Simulation summary

We ran LDA on r2SCAN+rVV10 geometries on a free-standing (100) slab of polar orthorhombic (Pca21) HfO2 with 6 cation layers (polar axis along c, 1×2 supercell, clean surfaces, 2 La substituting for Hf in the outermost cation layer, 1 O vacancy, both per 51 Å² supercell) (remark: not checked against measurements; the doped film is only metastable) and found that its La doping energy ΔE with uptake of La2O3 (hexagonal) and release of HfO2 (monoclinic) is -0.650 eV per La and its vacuum-level offset of the doped film minus that of the undoped film (dopant-side face relative to the opposite face) is -2.03 eV.